First-principles data

Calculations on a random mixed crystal of CdMgTe (Cd content 62.9%) in F4̄3m, cubic with r2SCAN+rVV10 yield a formation energy of -0.7 eV/atom.
With HSE06, we obtain for a MgCN₂(011̄2) slab in R3̄m, rhombohedral (N termination above MgC, from the bulk band edges) an electron affinity of 1.1 eV.
Calculations on an oxygen dopant on an arsenic site paired with a magnesium dopant on a gallium site in zinc-blende GaAs with r2SCAN yield a binding energy (positive if they attract) (Mg_Ga(-1) + O_As(+1) → Mg_Ga–O_As(0)) of 1.35 eV and a binding energy (positive if they attract) (Mg_Ga(-1) + O_As(0) → Mg_Ga–O_As(-1)) of 1.16 eV.
With r2SCAN, we obtain for nitrogen at an interstitial site paired with nitrogen at an interstitial site in 4H-SiC a metastable transition level above valence band (+1/0) of 0.94 eV and a metastable transition level above valence band (-1/-2) of 1.86 eV.
Calculations on a MgHgS₂(101̄0) slab in P3m1, trigonal (a half layer of MgS termination above HgS, from the bulk band edges) with r2SCAN yield an electron affinity of 4.7 eV.
With r2SCAN with HSE06 band edges, we obtain for a nitrogen self-interstitial in WN₂ in Fd3̄m, cubic (remark: further charges may be stable) a transition level above valence band (+1/0) of 0.76 eV and a transition level below conduction band (+1/0) of 0.62 eV.
With HSE06, we obtain for a strontium antisite on the bismuth site in SrBi₂O₆ in P3̄1m, trigonal a transition level above valence band (+3/+2) of 1.46 eV, a transition level below conduction band (+3/+2) of 1.31 eV, a transition level above valence band (+2/+1) of 1.83 eV and a transition level below conduction band (+2/+1) of 0.94 eV.
Calculations on a fluorine dopant on a selenium site in Cd₄SeS₃ in R3m, rhombohedral with HSE06 yield a transition level above valence band (+1/0) of 1.69 eV and a transition level below conduction band (+1/0) of 0.02 eV.
Calculations on an oxygen monovacancy in La₃YO₆ in Ia3̄, cubic with HSE06 (remark: further charges may be stable) yield a zero phonon line (hole capture at charge +1) of 2.92 eV, a relaxation energy (hole capture at charge +1) of 0.76 eV, a mean phonon energy (hole capture at charge +1) of 51 meV, a lower bound on the Huang Rhys factor (hole capture at charge +1) of 15.0, a classical barrier to nonradiative capture (hole capture at charge +1) of 1.54 eV and an emission peak if radiative (hole capture at charge +1) of 2.16 eV.
Calculations on In vacancy in BiInTeS2 in P21/m (in the growth that favours it most) with r2SCAN+rVV10 with HSE06 band edges (remark: further charges may be stable) yield a formation energy with Fermi level at valence band top (charge +3) of -0.55 eV, a formation energy with Fermi level at valence band top (charge +2) of 0.02 eV, a formation energy with Fermi level at valence band top (charge +1) of 0.20 eV, a formation energy with Fermi level at valence band top (charge -1) of 1.47 eV, a formation energy with Fermi level at valence band top (charge -2) of 3.09 eV and a formation energy with Fermi level at valence band top (charge -3) of 3.69 eV.
Calculations on a CdZn₃Se₄(210) slab in P4̄3m, cubic (a half layer of Zn termination above Se, Zn (out of CdZn) and Se, from the bulk band edges) with HSE06 yield an electron affinity of 3.9 eV.
Calculations on the (112) surface of BaPr2ZnO5 in I4/mcm (ending in half a plane of Zn2O2 over O, from the bulk band edges) with HSE06 (remark: 4f levels left out) yield an electron affinity of 1.1 eV.
With r2SCAN with HSE06 band edges, we obtain for an oxygen monovacancy in orthorhombic Bi₄Ti₃O₁₂ in Aea2, orthorhombic (crystallographic site 8b, atomic coordinates (0.06, 0.18, 0.44)) (remark: further charges may be stable; By its imaginary polar vibration the perfect crystal would distort at 0 K, and these numbers are for the undistorted form) a transition level above valence band (+2/0) of 3.00 eV and a transition level below conduction band (+2/0) of 0.88 eV.
With r2SCAN with HSE06 band edges, we obtain for a calcium dopant on a lutetium site in Fr₃Lu(PO₄)₂ in P3̄m1, trigonal (at the chemical potential limit most favorable to the defect) (remark: further charges may be stable) a formation energy with Fermi level at valence band top (charge 0) of 1.06 eV and a formation energy with Fermi level at valence band top (charge -1) of 2.48 eV.
With r2SCAN+rVV10 with HSE06 band edges, we obtain for Co on Mg's site in Mg2CdZn2Te5 in I-4m2 a unpaired electrons (charge 0) of 3 and a unpaired electrons (charge -1) of 2.
Calculations on a monoclinic KYW₂O₈(221̄) slab (O termination above KWO, from the bulk band edges) with HSE06 yield an ionization energy of 7.9 eV.